First-principles data

According to binary-encounter-Bethe (BEB) theory on Hartree-Fock orbitals with an ωB97M-V threshold, gaseous CuCl(C2Me2) (name: (2-butyne)chlorocopper) (remark: not checked against measurements; its ionization threshold is unsure) has a kiz (Maxwellian, Te = 2 eV) of 4.1e-16 m³/s, a kiz (Maxwellian, Te = 3 eV) of 3e-15 m³/s and a kiz (Maxwellian, Te = 5 eV) of 1.8e-14 m³/s.